First-principles data

Formula, Case, Method, Remark, Result
amorphous InGaZnO₄, "Ga atom (bonded to 4 O and 1 H; to 4 O without the defect; 1.74 Å from the defect) at an O vacancy holding one H (charge -1; as H on metal; the missing O was bonded to 2 Ga and 1 Zn; nearest metals Ga at 1.9 Å, Zn at 2.1 Å, Ga at 2.7 Å, Ga at 3.1 Å and Zn at 3.4 Å)", HSE06 on r2SCAN geometries, "such values missed their lab check; a learned potential made the glass; it may ionize in a larger cell; metals trap two of the electrons, and in HSE06 such forms are almost never as stable as charge +1", ⁷¹Ga NMR quadrupolar coupling parameter C_Q 17.8 MHz
amorphous Ga₂O₃, "Ga atom (bonded to 5 O at 1.92 to 1.97 Å), no defects, quench #4", HSE06 on r2SCAN geometries, such values missed their lab check; a learned potential made the glass, ⁷¹Ga NMR quadrupolar coupling parameter C_Q 16.7 MHz
In-Ga-O in the amorphous phase (In:Ga at. ratio 1:5), "Ga atom (bonded to 5 O; to 6 O without the defect; 2.28 Å from the defect) at an O vacancy holding one H (charge +1; as H on metal; the missing O was bonded to 3 Ga; nearest metals Ga at 1.8 Å, Ga at 2.2 Å, Ga at 2.3 Å, Ga at 2.8 Å and Ga at 3.4 Å)", r2SCAN, such values missed their lab check; a learned potential made the glass, ⁷¹Ga NMR quadrupolar coupling parameter C_Q -20.5 MHz; η (EFG) 0.49
"amorphous multicomponent oxide with In, Ga and Zn cations in a mole ratio of 1:3:2", "Ga atom (bonded to 4 O at 1.81 to 1.90 Å) (the higher in coupling of 2 such), no defects, quench #2", HSE06 on r2SCAN geometries, such values missed their lab check; a learned potential made the glass, ⁷¹Ga NMR quadrupolar coupling parameter C_Q -8.0 MHz
amorphous In-Ga-Zn oxide (In:Ga:Zn = 1:2:1), "Ga atom (bonded to 4 O at 1.79 to 1.94 Å), defect-free, quenched sample 4", r2SCAN with semicore states, "such values missed their lab check; a learned potential made the glass; the sign means little, as η is near 1", ⁷¹Ga NMR quadrupolar coupling parameter C_Q -21.7 MHz
"amorphous multicomponent oxide with In, Ga and Zn cations in a mole ratio of 2:2:1", "Ga atom (bonded to 4 O at 1.82 to 1.84 Å), no defects, quench #4", r2SCAN with semicore states, such values missed their lab check; a learned potential made the glass, ⁷¹Ga NMR quadrupolar coupling parameter C_Q -16.6 MHz
"amorphous multicomponent oxide with In, Ga and Zn cations in a mole ratio of 2:1:1", "Ga atom (bonded to 4 O; 3.55 Å from the defect) at an O vacancy holding one H (charge +1; as H on metal; the missing O was bonded to 2 Ga and 1 Zn; nearest metals Ga at 1.8 Å, Zn at 1.9 Å, Ga at 2.6 Å, Ga at 2.7 Å and Ga at 3.7 Å)", r2SCAN, such values missed their lab check; a learned potential made the glass, ⁷¹Ga NMR quadrupolar coupling parameter C_Q 18.2 MHz; η (EFG) 0.89